Calculated properties

BeZnMg6S8 (Amm2)
functional: GW (G₀W₀@HSE06)
calculated VBM–CBM gap: 5.3 eV

monoclinic MgZn6S3Te4 (No. 8), As_{Te} center (site 3 of 4), substitution level 1/12
functional: r²SCAN
unit-cell edge length a: 18.03 Å
b: 4.072 Å
c: 10.13 Å
avg. dopant–NN distance (4 neighbors): 2.404 Å
lattice volume change on a per-atom basis: -1.301 %

(100)-oriented orthorhombic RhPt5 surface (No. 65), 5.8 Å thick
functional: r²SCAN
E_vac − E_F: 5.6 eV

Mg2ZnO3 (P4/mmm), Bi substituting for Zn, 1 in 8
functional: PET-MAD-S 1.6+D3(BJ) (machine-learned potential)
substitution energy: 4.9 eV

(100)-oriented tetragonal ThFe2Si2 surface (No. 139), 6.0 Å thick
functional: r²SCAN
electronic density of states near the Fermi level (within about 0.2 eV): 0.713 states/eV per atom
spin polarisation near the Fermi level: -55.82 %
maximum atom-resolved spin moment: 2.031 μ_B

monoclinic In4Al3Sb7 (No. 8), S_{Sb} center (site 7 of 7), substitution level 1/21
functional: r²SCAN
unit-cell edge length a: 7.806 Å
b: 4.516 Å
c: 25.87 Å
avg. dopant–NN distance (4 neighbors): 2.630 Å
lattice volume change on a per-atom basis: -0.674 %

TaCrN (P31m), S substituting for N (site 2 of 2), 1 in 9
functional: HSE06
electronic density of states near the Fermi level (within about 0.4 eV): 0.396 states/eV per atom

(001)-oriented tetragonal Na2CdSiSe4 surface (No. 121), 9.9 Å thick
functional: r2SCAN+rVV10
EA: 5.6 eV

tetragonal Mo2CoNi (No. 139), neutral Mo_{Co} center, 32-atom supercell
functional: r2SCAN+rVV10
electronic density of states near the Fermi level (within about 0.4 eV): 0.692 states/eV per atom
spin polarisation near the Fermi level: 16.56 %
maximum atom-resolved spin moment: 1.458 μ_B

triclinic ordered Pt2Ge0.2Si0.8 (No. 2), Sn_{Si} center (site 2 of 2), substitution level 1/8
functional: r²SCAN
unit-cell edge length a: 4.150 Å
b: 5.592 Å
c: 10.78 Å
avg. dopant–NN distance (8 neighbors): 2.690 Å
lattice volume change on a per-atom basis: 2.183 %

orthorhombic ordered Ga0.25Al0.75Sb0.5As0.5 (No. 38)
functional: PET-OMat-S (machine-learned potential)
arithmetic mean of the Voigt and Reuss shear moduli: 32.81 GPa
VRH-averaged elastic modulus E: 82.23 GPa
highest Γ-point phonon frequency of the simulation cell: 339.7 1/cm
Hill-averaged Poisson ratio: 0.253
empirical-model Hv: 4.954 GPa
longitudinal wave velocity of the polycrystalline aggregate: 4.853 km s⁻¹

SrMgTiPt2 (I-4m2), (100) surface, 6.4 Å film
functional: r²SCAN
specific surface energy: 1.2 J m⁻²

NbNiB2 (Pnma), Al substituting for Ni, 25% Al
functional: HSE06
electronic density of states near the Fermi level (within about 0.4 eV): 0.206 states/eV per atom

tetragonal Ca2Ir2GaSi (No. 99), neutral Ir_{Ca} center (8-fold site), 24-atom supercell
functional: OFR2
electronic density of states near the Fermi level (within about 0.4 eV): 0.377 states/eV per atom

tetragonal tetratantalum hafnium pentacarbide (HfTa4C5) (No. 139)
functional: r²SCAN
unit-cell edge length a: 3.182 Å
c: 22.45 Å
calculated density: 14.06 g cm⁻³
nearest-neighbor distance averaged over all atoms: 2.231 Å
minimum distance between any two atoms: 2.220 Å

Pd3AgZn (C2/m), (001) surface, 14.1 Å film
functional: HSE06
electronic density of states near the Fermi level (within about 0.2 eV): 0.242 states/eV per atom